At the DFT-PBEsol level, the (100) surface of WPt5 (Cmmm) (7.8 Å film) shows a density of electronic states g(E) within roughly 0.2 eV on either side of the Fermi level of 0.890 states/eV per atom.